Computed values

crystal, symmetry, functional, remark, result
SrNi3Ti4O12 (strontium nickel titanium oxide), Im-3, hybrid DFT (HSE06), -, computed direct band gap 3.06 eV
BiRh(SeO3)3, P2_12_12_1, hybrid DFT (HSE06), -, computed direct band gap 3.41 eV; bandgap calculated with spin–orbit coupling (SOC) 3.06 eV; computed SOC-corrected minimum direct gap 3.08 eV
RbHgTlTe (rubidium mercury thallium telluride), F-43m, r²SCAN+rVV10, -, computed direct band gap 1.52 eV; bandgap calculated with spin–orbit coupling (SOC) 0.98 eV
V2O3(SO4)2, P21/c, hybrid DFT (HSE06), -, computed direct band gap 3.82 eV; bandgap calculated with spin–orbit coupling (SOC) 3.82 eV
C14H14O7Zn, P2_1, hybrid DFT (HSE06), -, computed direct band gap 3.59 eV; bandgap calculated with spin–orbit coupling (SOC) 3.59 eV
witherite (BaCO3), -, hybrid DFT (HSE06), -, computed direct band gap 6.28 eV; bandgap calculated with spin–orbit coupling (SOC) 6.28 eV
MoF4, P1, hybrid DFT (HSE06), -, computed direct band gap 2.98 eV
CaMg2FeH8 (calcium magnesium iron hydride), P-3m1, hybrid DFT (HSE06), -, computed direct band gap 4.18 eV; bandgap calculated with spin–orbit coupling (SOC) 3.57 eV
Ca6N3Br2Cl, P-3m1, hybrid DFT (HSE06), -, computed direct band gap 3.54 eV; bandgap calculated with spin–orbit coupling (SOC) 3.54 eV
NdDyS3 (neodymium dysprosium sulfide), Pnma, hybrid DFT (HSE06), 4f levels left out, computed direct band gap 1.50 eV
C19H17NaO19Zn3, P1, hybrid DFT (HSE06), -, computed direct band gap 4.76 eV; bandgap calculated with spin–orbit coupling (SOC) 4.73 eV
Ba4PNI2, P2/m, hybrid DFT (HSE06), -, computed direct band gap 1.77 eV; bandgap calculated with spin–orbit coupling (SOC) 1.74 eV; computed SOC-corrected minimum direct gap 1.74 eV